According to vdW-DF-cx, a freestanding sheet of monoclinic BiSbS3 (space group Cm, No. 8) (layer count 1) (remark: doubtful) has an ionization potential of 6.11 eV. At the DFT-LDA level, the (11-20) surface plane of rhombohedral ZnSiN2 (zinc silicon nitride) (space group R-3m, No. 166) (5.6 Å thick film) shows an ionization potential of 5.53 eV. In experiments on AlAs (F-43m), the ionisation energy is 6 eV. According to DFT-LDA, the (001) surface plane of cubic AlAs (aluminum arsenide) (space group Pa-3, No. 205) (13.9 Å thick film) has an ionization potential of 5.50 eV. According to DFT (PBE), a freestanding sheet of Cd2AsPO6 (remark: doubtful) has an ionization potential of 7.41 eV. According to DFT (PBE), the (10-10) surface plane of wurtzite indium nitride (space group P63mc, No. 186) (6.1 Å thick film) has an ionization potential of 5.18 eV. According to rev-vdW-DF2, a sheet of SnBiSbTe4 (space group R3m) (2 layers) (remark: doubtful) has an ionization potential of 4.96 eV. At the DFT (PBEsol) level, a freestanding sheet of Ge2SSe shows an ionization potential of 4.72 eV. In experiments on the (110) surface of GaP (F-43m), the ionisation energy is 5.98 eV (single crystal, (110) face, 1x1 surface). According to PBE+SOC, the (110) surface plane of zinc-blende gallium phosphide (7.7 Å thick film) has an ionization potential of 5.38 eV.